When tetragonal Cu2HgSiSe4 [I-42m] is calculated with WC, the lowest zone-centre optic mode frequency (negative when imaginary) is 29.12 1/cm. We ran DFT-r2SCAN on Sr6SnSiO2 [P4/mmm] (on the lattice of Ca6SnSiO2) and found that its B0 is 112 GPa. We ran PBEsol+DMFT on trigonal Ni4In3Sn2Sb [P3m1] (-2.4% isotropic strain within the (0001) plane) and found that its largest long-lived d-shell local moment in the paramagnetic state is 0.031 μB, its max. d-shell μ_inst is 0.961 μB and its mass enhancement factor is 1.161. When In4Al2P3As3 [P3m1] is calculated with PET-OMAD-S (machine-learned potential), the elastic stiffness coefficient c44 is 25.55 GPa, the Poisson's ratio from the Hill-averaged bulk and shear moduli is 0.298, the theoretical Vickers hardness (Hv, empirical model) is 4.455 GPa, the vL (polycrystal) is 4.725 km s⁻¹, the transverse elastic wave velocity in the polycrystal is 2.533 km s⁻¹ and the ΘD (elastic) is 288.0 K. We ran BEEF-vdW on orthorhombic Ba2Ni2Al [Immm] and found that its formation energy from the elements is -0.2 eV per atom. We ran r2SCAN+rVV10 on trigonal Sn5S7 [P-3m1] (-0.8% isotropic strain within the (0001) plane) and found that its unit-cell parameter a is 3.840 angstrom, its c-axis length is 21.65 angstrom, its ρ_calc is 4.912 g/cm3, its average nearest-neighbor distance is 2.658 angstrom, its min. Sn–1NN distance is 2.601 angstrom and its longest Sn bond length in the first coordination shell is 2.921 angstrom. When Na4HClBr2 [P2/m] is calculated with DFT-r2SCAN, the calculated band gap is 4.5 eV. We ran DFT-PBEsol on tetragonal Hf9Ni11 [I4/m] (external pressure of 2 GPa) and found that its calculated band gap is 0.0 eV. We ran DFT-PBEsol on tetragonal Ba2Sr2SiGe [P-4m2] and found that its V/N is 39 A^3/atom. When tetragonal ZnHg4Se2Te3 [I-4m2] is calculated with SevenNet-l3i5 (machine-learned potential), the shear modulus (VRH average) is 12.70 GPa, the Young's modulus E in the Hill approximation is 34.40 GPa, the elastic stiffness coefficient c11 is 62.25 GPa, the elastic stiffness coefficient c12 is 21.47 GPa, the elastic stiffness coefficient c13 is 34.27 GPa and the elastic stiffness coefficient c33 is 48.30 GPa. We ran DFT-r2SCAN on tetragonal Sr2Zn3GaSn4 [P-4m2] and found that its ρ_calc is 6.118 g/cm3, its average nearest-neighbor distance is 2.877 angstrom, its unit-cell parameter a is 4.732 angstrom, its c-axis length is 11.10 angstrom and its average first-shell bond length around the Zn site is 2.763 angstrom. We ran HSE06+D3(BJ) on PtN2O2 [R-3m] and found that its calculated band gap is 3.3 eV. We ran DFT-PBEsol on TaIrSi [Pnma] and found that its DOS near EF (about ±0.4 eV) is 0.314 states/eV per atom, its shear modulus (VRH average) is 135.9 GPa, its Young's modulus E in the Hill approximation is 350.5 GPa, its Poisson's ratio from the Hill-averaged bulk and shear moduli is 0.289, its vL (polycrystal) is 5.481 km s⁻¹ and its transverse elastic wave velocity in the polycrystal is 2.983 km s⁻¹. When trigonal Tl2Se [P-3m1] is calculated with PET-OMAD-S (machine-learned potential), the B0 is 20 GPa. We ran MACE-MPA-0 (machine-learned potential) on rhombohedral TbAgS2 [R-3m] and found that its V/N is 22 A^3/atom. When triclinic ordered Ir2Te1.25S1.75 [P1] (+2.4% isotropic strain within the (001) plane) is calculated with DFT-r2SCAN, the V/N is 19 A^3/atom. When rhombohedral Nb2Co3Ag2 [R3m] is calculated with DFT-PBEsol, the DOS near EF (about ±0.2 eV) is 1.131 states/eV per atom, the spin polarization around the Fermi energy is -32.67 % and the highest spin magnetic moment among all atomic sites is 1.794 μB. When hexagonal Sc3Sb2Te [P6_3/mmc] is calculated with TM, the DOS near EF (about ±0.4 eV) is 0.415 states/eV per atom. When cubic CrIr3 [Pm-3m] (-0.75% [111] uniaxial strain) is calculated with DFT-PBEsol, the DOS near EF (about ±0.2 eV) is 0.700 states/eV per atom, the Fermi-surface average of vF is 5.868 10⁵ m/s, the spin polarization around the Fermi energy is 39.99 %, the highest spin magnetic moment among all atomic sites is 1.582 μB, the strain energy per atom is 1.696 meV/atom and the uniaxial stress (tension positive) is -5.259 GPa. We ran DFT-HSE06 on orthorhombic Ag2InAsS4 [Aem2] (remark: doubtful: it includes the strain energy of another functional's geometry) and found that its energy relative to the I-4 ordering is -55.69 meV/atom. We ran DFT-r2SCAN on tetragonal CrPd9Ag2 [P4/mmm] (FM ordering) and found that its V/N is 15 A^3/atom. When tetragonal ordered Cd0.4Zn0.6Se [I-4m2] (+3.6% isotropic strain within the (001) plane) is calculated with DFT-HSE06, the V/N is 26 A^3/atom. We ran vdW-DF3-opt1 on tetragonal Na5CuN2 [I4/mmm] and found that its DOS near EF (about ±0.2 eV) is 0.411 states/eV per atom. We ran DFT (LDA) on orthorhombic CoPtNi3Al3 [Amm2] (remark: doubtful: it includes the strain energy of another functional's geometry) and found that its formation energy from the elements is -0.6 eV per atom.